DFT results

| Formula | Space group | System | Method | Remark | net spin moment [μ_B/atom] |
|---|---|---|---|---|---|
| BaMn$_{2}$Bi$_{2}$ | I4/mmm, #139 | at a pressure of 1.5 GPa | HISS | - | 0.00 |
| CoRh$_{7}$ | Fm$\bar{3}$m, #225 | - | TM | not the ground state | 0.45 |